Calculated properties

1. elemental silicon, Si interstitial, net spin moment: 1 μB for charge +1, 0 μB for charge 0, metastable defect configuration for charge 0: r2SCAN (remark: one charge is never the lowest (negative U); one vibration describes it poorly; such values missed their lab check) Huang Rhys factor (charge +1, from the geometry of charge 0) 23, effective phonon energy (charge +1, along the +1/0 configuration coordinate) 18 meV, Huang Rhys factor (charge 0, from the geometry of charge +1) 16, effective phonon energy (charge 0, along the +1/0 configuration coordinate) 12 meV, emission width at 0 K (electron capture at charge +1) 0.08 eV
2. cubic Y2O3 (space group Ia-3), Zn on Y's site, on the Y site with 6 O neighbours at a mean 2.28 Å, net spin 0 μB at charge -1 and 1 μB at charge -2: HISS (remark: it has rearranged away from the named sites; one charge is never the lowest (negative U); one vibration describes it poorly; such values missed their lab check) Huang Rhys factor (charge -1, from the geometry of charge -2) 83, effective phonon energy (charge -1, along the -1/-2 configuration coordinate) 19 meV, effective phonon energy (charge -2, along the -1/-2 configuration coordinate) 24 meV